Computed values

| formula | symmetry | case | theory | remark | result |
|---|---|---|---|---|---|
| Zn2SnSe4 | P-42m | neutral Zn vacancy, 28-atom cell | r2SCAN | - | mean outward shift of the defect site's first shell of neighbours -0.369 Å; largest shift of a host atom 0.524 Å |
| uranium cobalt oxide (UCoO4) | Imma | iron incorporated on the cobalt sublattice (Fe_Co), substituted fraction x = 1/4 | LDA+U | - | theoretical widest gap near the Fermi level 1.289 eV; theoretical gap between filled and empty levels 1.289 eV |
| Ga4Al4As6BiSb | Pm | - | OFR2 | doubtful: it includes the strain energy of another functional's geometry | energy of mixing from Ga2Al2As3Sb and Ga2Al2As3Bi in the R3m structure 0.998 meV/atom |
| W2Ga2Al7 intermetallic | C2/m | - | PBEsol | - | lowest optical phonon at the zone centre (negative if imaginary) 75.04 cm⁻¹ |
| minium (Pb3O4) | - | chromium incorporated on the lead sublattice (Cr_Pb) (6-fold site), substituted fraction x = 1/12 | PBEsol | - | substitution energy -2.44 eV |
| MgZr2Ti intermetallic | P4/mmm | (110) facet, 6.4 Å thin film | r2SCAN | - | surface energy 1.61 J/m2 |
| NiSe | - | (110) film, about 9 Å thick, with Te for the outermost Se | HSE12s | - | theoretical band gap 0.00 eV |
| ZrNi2In5 intermetallic | I4/mmm | - | PBEsol | - | formation energy -0.22 eV/atom |